Computed values

CaPtGa₆ (P4/mmm), Pd replacing Pt, on 1 of 4 sublattice sites by HSE06 -> N(E) within ~0.4 eV of E_F 0.247 states/eV per atom
rutile tungsten dioxide (P4₂/mnm) by r2SCAN -> N(E) within ~0.4 eV of E_F 0.275 states/eV per atom
Y₃Pt₂Ni (P2₁/m), Sr replacing Y (next to 1 Ni and 6 Pt), on 1 of 12 sublattice sites by BEEF-vdW -> N(E) within ~0.4 eV of E_F 0.646 states/eV per atom
Sr₈Sb₅Te (I4̄), Ca replacing Sr (site 1 of 2), on 1 of 16 sublattice sites by TM -> N(E) within ~0.4 eV of E_F 0.577 states/eV per atom
ScNi₂Si (P6₃/mmc) by r2SCAN -> N(E) within ~0.4 eV of E_F 0.481 states/eV per atom
ordered NbMoS₂.₅Se₁.₅ (P1), P replacing Se (site 1 of 3), on 1 of 6 sublattice sites by rVV10 -> N(E) within ~0.4 eV of E_F 0.601 states/eV per atom
Mg₇CuSi₄ (P1̄), pair in the close arrangement by PBEsol+D3(BJ) -> N(E) within ~0.4 eV of E_F 0.278 states/eV per atom
YLuNBi (P4/nmm) by vdW-DF-cx -> N(E) within ~0.4 eV of E_F 0.131 states/eV per atom